Computed values

When tetragonal MgSnSe2 (magnesium tin selenide) (P4/mmm) is calculated with revPBE, the V/N is 25.2 Å^3/atom.